With GGA-PBE, we obtain for fluorite CaF$_{2}$ a calculated widest DOS gap near the Fermi level E$_{F}$ of 7.733 eV and a calculated gap between the highest occupied and lowest unoccupied levels of 7.733 eV. Measurements on it find a band gap of 12.1 eV (bulk).

Calculations on a Sb-on-S substitution (site 1 of 5) in S5 Se1 Zn6 (Cm) (1-in-10 replacement) with GGA-PBE (remark: doubtful: the moment doesn't fit the electron count, so bands are partly filled on this k-mesh) yield a calculated widest DOS gap near the Fermi level E$_{F}$ of 0.660 eV and a calculated gap between the highest occupied and lowest unoccupied levels of 0.000 eV.